Formula, Space group, Case, Method, Remark, Result
InVC2, P3m1, "P3m1 ordering, 20% unlike pairs", DFT-r2SCAN, doubtful: a label or description may not fit the structure that was computed, electronic DOS in a window of about ±0.4 eV centered on the Fermi energy 0.326 states/eV per atom
CoZnO2, P3m1, biaxially strained by +1.5% in the (0001) plane, TPSS, not the ground state, magnetic moment per atom 0.75 μB/atom